## half-Heusler LiCdAs [F-43m, no. 216]
PBEsol results
speed of sound (longitudinal, polycrystalline): 4.239 km s⁻¹
shear sound speed (polycrystalline): 2.460 km s⁻¹
Debye temperature (elastic): 298.1 K

## Al1 Ir4 Si2 Sn1 Sr4 [I4mm, no. 107]
PBEsol results
speed of sound (longitudinal, polycrystalline): 3.642 km s⁻¹
shear sound speed (polycrystalline): 2.226 km s⁻¹
Debye temperature (elastic): 256.9 K

## Mg1 Pd1 Pt6 [Fm-3m, no. 225]
PET-OMAD-S (machine-learned potential) results
speed of sound (longitudinal, polycrystalline): 4.328 km s⁻¹
shear sound speed (polycrystalline): 2.079 km s⁻¹
Debye temperature (elastic): 283.0 K

## Sb4 V1 [C2/c, no. 15]
r²SCAN results
remark: doubtful: it relaxed to a cell whose proportions differ from the given one's by over 8%
speed of sound (longitudinal, polycrystalline): 3.816 km s⁻¹
shear sound speed (polycrystalline): 2.231 km s⁻¹
Debye temperature (elastic): 240.1 K

## InAl7N5AsP2 [Pm]
MACE-MPA-0 (machine-learned potential) results
speed of sound (longitudinal, polycrystalline): 7.266 km s⁻¹
shear sound speed (polycrystalline): 3.696 km s⁻¹
Debye temperature (elastic): 503.3 K

## ordered LiTe0.25S0.75 [P1, no. 1]
PBEsol results
speed of sound (longitudinal, polycrystalline): 4.289 km s⁻¹
shear sound speed (polycrystalline): 2.272 km s⁻¹
Debye temperature (elastic): 281.0 K

## Au4 Hf1 Zn1 [Cmmm, no. 65]
PBEsol results
speed of sound (longitudinal, polycrystalline): 3.453 km s⁻¹
shear sound speed (polycrystalline): 1.306 km s⁻¹
Debye temperature (elastic): 171.3 K

## Fe6 Ge2 Si1 Sn3 [Immm, no. 71]
PBEsol results
speed of sound (longitudinal, polycrystalline): 4.855 km s⁻¹
shear sound speed (polycrystalline): 1.653 km s⁻¹
Debye temperature (elastic): 238.0 K

## N3 Nb5 V1 [Cm, no. 8]
PBEsol results
speed of sound (longitudinal, polycrystalline): 7.512 km s⁻¹
shear sound speed (polycrystalline): 4.100 km s⁻¹
Debye temperature (elastic): 583.1 K

## antifluorite disodium selenide
PBEsol results
speed of sound (longitudinal, polycrystalline): 4.117 km s⁻¹
shear sound speed (polycrystalline): 2.370 km s⁻¹
Debye temperature (elastic): 265.1 K

## Co1 Ni2 [I4/mmm, no. 139]
PBEsol results
speed of sound (longitudinal, polycrystalline): 6.505 km s⁻¹
shear sound speed (polycrystalline): 3.594 km s⁻¹
Debye temperature (elastic): 546.4 K

## BaSrBi2S5 [Cm]
PBEsol results
speed of sound (longitudinal, polycrystalline): 3.881 km s⁻¹
shear sound speed (polycrystalline): 1.916 km s⁻¹
Debye temperature (elastic): 209.4 K

## half-Heusler HfRhAs [F-43m]
PET-OMat-S (machine-learned potential) results
speed of sound (longitudinal, polycrystalline): 4.479 km s⁻¹
shear sound speed (polycrystalline): 2.242 km s⁻¹
Debye temperature (elastic): 282.1 K

## Au1 Ca1 Sb1 Sr1 [F-43m, no. 216]
PET-OMAD-S (machine-learned potential) results
speed of sound (longitudinal, polycrystalline): 3.312 km s⁻¹
shear sound speed (polycrystalline): 1.812 km s⁻¹
Debye temperature (elastic): 200.1 K

## Be3 Cd1 Mg2 Se6 [C2, no. 5]
PBEsol results
speed of sound (longitudinal, polycrystalline): 4.749 km s⁻¹
shear sound speed (polycrystalline): 2.470 km s⁻¹
Debye temperature (elastic): 296.3 K

## ordered LuSi0.75Ge0.25S [I-42m, no. 121]
PBEsol results
speed of sound (longitudinal, polycrystalline): 4.958 km s⁻¹
shear sound speed (polycrystalline): 2.926 km s⁻¹
Debye temperature (elastic): 365.4 K

## Ag1 Hf1 Mg1 Zn1 [F-43m, no. 216]
PET-OMat-S (machine-learned potential) results
speed of sound (longitudinal, polycrystalline): 4.069 km s⁻¹
shear sound speed (polycrystalline): 2.145 km s⁻¹
Debye temperature (elastic): 271.0 K

## F3 In1 Zn1 [Pm-3m, no. 221]
PET-MAD-S 1.6 (machine-learned potential) results
speed of sound (longitudinal, polycrystalline): 4.698 km s⁻¹
shear sound speed (polycrystalline): 2.270 km s⁻¹
Debye temperature (elastic): 315.5 K

## Sc2MoAl2Ga [C2/m]
PBEsol results
speed of sound (longitudinal, polycrystalline): 6.466 km s⁻¹
shear sound speed (polycrystalline): 3.745 km s⁻¹
Debye temperature (elastic): 476.7 K

## B1 Nb2 Ru6 [Fm-3m, no. 225]
SevenNet-0 (machine-learned potential) results
speed of sound (longitudinal, polycrystalline): 5.229 km s⁻¹
shear sound speed (polycrystalline): 1.920 km s⁻¹
Debye temperature (elastic): 268.7 K

## Ag1 Cu3 Y1 Zn2 [Fmm2, no. 42]
PBEsol results
speed of sound (longitudinal, polycrystalline): 4.470 km s⁻¹
shear sound speed (polycrystalline): 2.150 km s⁻¹
Debye temperature (elastic): 291.6 K

## Al1 Mo1 Ta1 Ti1 [F-43m, no. 216]
PBEsol results
speed of sound (longitudinal, polycrystalline): 5.289 km s⁻¹
shear sound speed (polycrystalline): 2.433 km s⁻¹
Debye temperature (elastic): 323.9 K

## Mg1 Pt4 Sb4 Y3 [P-43m, no. 215]
r²SCAN results
speed of sound (longitudinal, polycrystalline): 4.264 km s⁻¹
shear sound speed (polycrystalline): 2.268 km s⁻¹
Debye temperature (elastic): 264.6 K

## W2Ni6Mg3Zn [I4mm]
PBEsol results
speed of sound (longitudinal, polycrystalline): 5.234 km s⁻¹
shear sound speed (polycrystalline): 2.888 km s⁻¹
Debye temperature (elastic): 408.5 K

## Ta3 W5 [Im-3m, no. 229]
PET-OMat-S (machine-learned potential) results
speed of sound (longitudinal, polycrystalline): 4.508 km s⁻¹
shear sound speed (polycrystalline): 2.174 km s⁻¹
Debye temperature (elastic): 283.9 K

## Rh1 Ru6 Ti1 [Fm-3m, no. 225]
PET-OMat-S (machine-learned potential) results
speed of sound (longitudinal, polycrystalline): 6.142 km s⁻¹
shear sound speed (polycrystalline): 3.339 km s⁻¹
Debye temperature (elastic): 459.8 K

## Cu3AgIn [Cm]
PBEsol results
speed of sound (longitudinal, polycrystalline): 4.149 km s⁻¹
shear sound speed (polycrystalline): 1.691 km s⁻¹
Debye temperature (elastic): 234.9 K

## c-titanium(IV) sulfide
LDA results
speed of sound (longitudinal, polycrystalline): 5.441 km s⁻¹
shear sound speed (polycrystalline): 3.079 km s⁻¹
Debye temperature (elastic): 389.7 K
experiment: TiS2 (P-3m1): Debye temperature = 234 K (calorimetric, from T^3 term below 7 K, low-temperature heat capacity)

## Bi1 Cd1 Eu1 K2 Sb1 [I212121, no. 24]
r²SCAN results
speed of sound (longitudinal, polycrystalline): 2.674 km s⁻¹
shear sound speed (polycrystalline): 1.500 km s⁻¹
Debye temperature (elastic): 149.2 K

## Ga3AlP2N2 [Pm]
PBEsol results
speed of sound (longitudinal, polycrystalline): 6.879 km s⁻¹
shear sound speed (polycrystalline): 3.874 km s⁻¹
Debye temperature (elastic): 518.2 K

## Fe1 Mo1 V2 [F-43m, no. 216]
MACE-MPA-0 (machine-learned potential) results
speed of sound (longitudinal, polycrystalline): 6.430 km s⁻¹
shear sound speed (polycrystalline): 2.854 km s⁻¹
Debye temperature (elastic): 402.9 K

## ordered Mg0.5Cd0.5In2O4 [F-43m, no. 216]
PET-MAD-S 1.6 (machine-learned potential) results
speed of sound (longitudinal, polycrystalline): 5.766 km s⁻¹
shear sound speed (polycrystalline): 2.825 km s⁻¹
Debye temperature (elastic): 398.3 K